Calculated properties

HSE gives beryllium replacing magnesium in rock-salt MgO (remark: this charge state isn't settled) a dNN(Be–O) at q = 0 of 1.65 Å and a Be displacement from the ideal lattice site, charge state 0 of 0.61 Å.

DD-RSH-CAM predicts that beryllium replacing zinc in ZnInGaO4 (R3m) (remark: this charge state isn't settled) has a dNN(Be–O) at q = +4 of 1.55 Å, a Be displacement from the ideal lattice site, charge state +4 of 0.97 Å, a dNN(Be–O) at q = +3 of 1.60 Å, a Be displacement from the ideal lattice site, charge state +3 of 0.73 Å, a dNN(Be–O) at q = 0 of 1.74 Å and a Be displacement from the ideal lattice site, charge state 0 of 0.05 Å.